Crystal & Symmetry & System & Method & Remark & Result \\
\hline
WC & P$\bar{6}$m2 & B at an interstitial site ($\mathrm{B_{i}}$), B$_{2}$H$_{6}$ and H$_{2}$ partial pressures of 1 bar each, compound formation neglected & r2SCAN+rVV10 on rescaled r2SCAN geometries & not checked against measurements & common logarithm of the equilibrium B-to-host atom ratio in solid solution at 100 °C -4.2 \\
Ta & P42/mnm & B trapped at a vacancy, the lowest of the inequivalent Ta sites, vacancies in equilibrium, under 1 bar each of B2H6 and H2, if no compound forms & r2SCAN+rVV10 on rescaled r2SCAN geometries & not checked against measurements; beyond the dilute limit, so only a formal value & common logarithm of the equilibrium B-to-host atom ratio in solid solution at 400 °C 0.0; common logarithm of the equilibrium B-to-host atom ratio in solid solution at 800 °C 2.4 \\